ωB97X-D3(BJ) gives the gas-phase oxidative addition of HI to IrH(PF$_3$)$_3$ to form IrH$_2$I(PF$_3$)$_3$ a I-H distance (broken bond, in the product) of 3.20 Å, a I-H Mayer bond order (broken bond, in the product) of 0.00, a Ir-I distance (new bond in the product) of 2.71 Å, a Ir-I Mayer bond order (new bond in the product) of 0.61, a Ir-H distance (new bond in the product) of 1.62 Å and a Ir-H Mayer bond order (new bond in the product) of 0.74.

ωB97X-D3(BJ) predicts that the reactant complex of the gas-phase oxidative addition CuCp + HI → CuHCpI (singlet) has a I-H distance (bond that the reaction breaks) of 1.61 Å, a I-H Mayer bond order (bond that the reaction breaks) of 0.95, a Cu-I distance (bond that the reaction forms) of 2.44 Å, a Cu-I Mayer bond order (bond that the reaction forms) of 0.61, a Cu-H distance (bond that the reaction forms) of 3.17 Å and a Cu-H Mayer bond order (bond that the reaction forms) of 0.00.

ωB97X-D3(BJ) predicts that the oxidative addition RuCl2(CO)2(g) + HI(g) → RuHCl2I(CO)2(g) has a I-H distance (broken bond, in the product) of 2.29 Å, a I-H Mayer bond order (broken bond, in the product) of 0.07, a Ru-I distance (new bond in the product) of 2.65 Å, a Ru-I Mayer bond order (new bond in the product) of 1.02, a Ru-H distance (new bond in the product) of 1.55 Å and a Ru-H Mayer bond order (new bond in the product) of 0.82.